First-principles data

Formula & Space group & Case & Method & Atomic volume [Å³/atom] \\
\hline
Ni2GaBi & Pmn21, orthorhombic & -1.6% biaxial strain in the (001) plane & MACE-MPA-0 (machine-learned potential) & 16 \\
ordered In0.5Ga0.5N & P4/mmm, tetragonal & - & PET-MAD-S 1.6 (machine-learned potential) & 11 \\